HSE06 with spin–orbit coupling run on GaAs0.5Sb0.5/Al0.875Ga0.125As0.25Sb0.75 heterojunction, strained to AlAs0.25Sb0.75 (001) finished: electron barrier from the first layer into the second = 0.708 eV, hole barrier from the first layer into the second = 0.341 eV, theoretical first layer's gap = 0.409 eV, theoretical second layer's gap = 1.46 eV
HSE06 with spin–orbit coupling run on Zn0.0625Cd0.9375Se/Hg0.1875Cd0.125Mg0.6875Se heterojunction, strained to Zn0.5625Cd0.4375Se (001) finished: electron barrier from the first layer into the second = 0.471 eV, hole barrier from the first layer into the second = 0.383 eV, theoretical first layer's gap = 1.34 eV, theoretical second layer's gap = 2.20 eV
HSE06 with spin–orbit coupling run on InAs0.1875P0.8125/In0.875Ga0.125As0.875P0.125 heterojunction, strained to InP (001) finished: electron barrier from the first layer into the second = -0.317 eV, hole barrier from the first layer into the second = -0.364 eV, theoretical first layer's gap = 1.17 eV, theoretical second layer's gap = 0.485 eV
HSE06 with spin–orbit coupling run on AlAs/Si0.03125Ge0.875Sn0.09375 on Ge(110) (remark: a layer has next to no gap; this method failed a lab check: barrier for electrons) finished: electron barrier from the first layer into the second = -0.104 eV
HSE06 with spin–orbit coupling run on GaAs0.875P0.125/AlAs0.875P0.125 heterojunction, strained to AlAs0.6875P0.3125 (001) finished: electron barrier from the first layer into the second = -0.146 eV, hole barrier from the first layer into the second = 0.587 eV, theoretical first layer's gap = 1.49 eV, theoretical second layer's gap = 1.93 eV
HSE06 with spin–orbit coupling run on AlAs0.6875P0.3125/In0.375Ga0.625P heterojunction, strained to In0.3125Al0.6875P (001) finished: electron barrier from the first layer into the second = 0.278 eV, hole barrier from the first layer into the second = -0.219 eV, theoretical first layer's gap = 2.01 eV, theoretical second layer's gap = 2.06 eV
HSE06 with spin–orbit coupling run on Si0.03125Ge0.96875/ZnSe0.9375Te0.0625 heterojunction, strained to GaAs (110) (remark: this method failed a lab check: barrier for electrons) finished: electron barrier from the first layer into the second = 0.0698 eV
HSE06 with spin–orbit coupling run on In0.5Al0.5P/Al0.375Ga0.625As heterojunction, strained to GaAs (001) finished: electron barrier from the first layer into the second = 0.166 eV, hole barrier from the first layer into the second = -0.553 eV, theoretical first layer's gap = 2.20 eV, theoretical second layer's gap = 1.81 eV